Computed values

PBEsol predicts that monoclinic hafnia has a shortest distance between hafnium and a neighbouring atom of 2.039 Å.